Simulation summary

trigonal KMgAlIrO₆ in P312, #149 by r2SCAN+rVV10 (remark: the magnetic order is undecided) -> largest atom-resolved magnetic moment 1.16 μB, magnetisation μ0M 0.00 T
MgCoO2 in P3m1 by r2SCAN+U -> largest atom-resolved magnetic moment 2.47 μB, magnetisation μ0M 0.00 T, energy advantage of parallel spin alignment over the best alternative arrangement -45 meV per magnetic atom
monoclinic chromium ruthenium oxide (CrRuO₅) in C2/c, #15 by HSE06+D3 -> largest atom-resolved magnetic moment 0.79 μB, magnetisation μ0M 0.00 T
orthorhombic copper ruthenium oxide (Cu₂RuO₃) in Pnna, #52 by DFT-r2SCAN -> largest atom-resolved magnetic moment 0.88 μB, magnetisation μ0M 0.00 T, magnitude of the spin polarization at the Fermi level 0.00 %, energy advantage of parallel spin alignment over the best alternative arrangement -15 meV per magnetic atom